Simulation summary

Calculations on Bi2OSF2 (Pmc21) with vdW-DF3-opt2 (remark: doubtful) yield a mean electron effective mass of 0.67 m_e.
With r2SCAN meta-GGA, we obtain for BiLuYSbO8 (C2) a mean electron effective mass of 0.42 m_e.
Calculations on RbK4CuSb2 (R-3m) with SCAN+rVV10 yield a mean electron effective mass of 0.21 m_e.
With DFT (PBEsol), we obtain for copper silver titanium telluride (Cu2Ag2TiTe4) (C2) a mean electron effective mass of 1.07 m_e.